First-principles data

HSE06 predicts that BaPd2Al [R-3m, #166] has a density of states within about 0.4 eV of the Fermi level of 0.398 states/eV per atom.
HSE06 predicts that Y2RuNiGa4 [Amm2] has a density of states within about 0.4 eV of the Fermi level of 0.489 states/eV per atom.
HSE06 gives Hg3Zn5FeSe9 [Cm, #8] (close pair) (remark: doubtful: it includes the strain energy of another functional's geometry) an interaction energy of the pair (negative for attraction) of -1.196 eV.
HSE06 predicts that a (100) thin film of Ag4Al3 (about 11 Å thick ({211} on the underlying cubic axes), with Hg for the outermost Ag) (remark: doubtful) has a density of states within about 0.2 eV of the Fermi level of 0.253 states/eV per atom.
PBEsol gives Sc4Pd2AgIn [R-3m, #166] an elastic constant C33 of 160.9 GPa, an elastic constant C44 of 31.29 GPa, a Poisson's ratio (Hill average) of 0.352, a longitudinal speed of sound in a polycrystal of 4.674 km/s, a transverse speed of sound in a polycrystal of 2.236 km/s and an elastic Debye temperature of 280.9 K.
SCAN+rVV10 predicts that a (110) thin film of Pb3S2I2 (about 12 Å thick (on the ordered crystal's own axes)) has a calculated band gap of 1.9 eV.
r2SCAN predicts that Cu7In6 [R-3m, #166] has a lattice constant a of 5.221 Å and a lattice constant c of 27.26 Å.
HSE06+D3(BJ) gives a neutral Te-on-S antisite (site 2 of 2) in Hf3S2SeTe3 [Cm] (27-atom cell) a density of states within about 0.4 eV of the Fermi level of 0.087 states/eV per atom.